Calculated properties

Formula & Space group & Functional & Result \\
\hline
calcium cobalt nickel arsenide Ca2CoNi3As4 & P-4m2, #115 & r2SCAN meta-GGA & orbital-resolved DOS at EF for Ca 3d (eV⁻¹ per Ca atom) 0.23; orbital-resolved DOS at EF for Co 3d (eV⁻¹ per Co atom) 0.83; orbital-resolved DOS at EF for Ni 3d (eV⁻¹ per Ni atom) 0.43; orbital-resolved DOS at EF for As 4s (eV⁻¹ per As atom) 0.039; orbital-resolved DOS at EF for As 4p (eV⁻¹ per As atom) 0.31 \\
RbCuPuS3 & Cmcm & r2SCAN+rVV10 & valence-band effective DOS at room temperature 9.6e+19 cm⁻³; valence-band separation Ev1 − Ev2 within the VBM spin channel 0.19 eV; energy separation between the spin-up and spin-down valence-band maxima 0.44 eV \\
Ba4SI4 & C2/m, #12 & r2SCAN+rVV10 & shortest Ba–S distance 3.12 Å; shortest Ba–I distance 3.46 Å \\
cesium scandium telluride CsScTe2 & R-3m, #166 & r2SCAN+rVV10 & in-plane (ab) hole effective mass 0.32 mₑ; c-axis hole effective mass 3.1 mₑ \\
intermetallic MgCuAu2 & Fm-3m, #225 & r2SCAN meta-GGA & crystallographic density Dx 12.6 g/cm3 \\
lithium molybdenum oxide LiMoO2 & C2/m, #12 & r2SCAN+U & slope of Eg versus pressure -23.4 meV/GPa; theoretical slope of Eg versus the natural logarithm of volume 2.37 eV; theoretical derivative of the smallest direct gap with respect to ln V 2.42 eV; volume scaling exponent of the magnetic moment 0.51; bulk modulus B 101 GPa \\
AlN2H6F3 & C2/m, #12 & r2SCAN+rVV10 & theoretical Eg (direct) 6.78 eV \\
intermetallic Au2Zn2Bi & I4/mmm, #139 & r2SCAN meta-GGA & E_f -0.10 eV atom⁻¹ \\
dysprosium nickel carbide DyNiC2 & Amm2, #38 & r2SCAN meta-GGA & E_f -0.46 eV atom⁻¹ \\
lanthanum tin sulfide La3SnS2 & Immm, #71 & r2SCAN+rVV10 & imaginary part of the dielectric constant due to interband transitions at 3 eV 6.6; imaginary part of the dielectric constant due to interband transitions at 5 eV 5.5 \\
ordered Mg0.5Zn1.5Ag & Fmmm, #69 & r2SCAN meta-GGA & E_f -0.02 eV atom⁻¹ \\
intermetallic MnFe2Sn3 & Cmmm, #65 & r2SCAN meta-GGA & electronic DOS at the Fermi energy 0.62 per eV per atom \\